Simulation summary

anti-ThCr2Si2-type La₂BiO₂, substitutional sodium on the lanthanum site, 1 in 10 by r²SCAN+SOC → DOS within ~0.4 eV of EF 0.159 states/eV per atom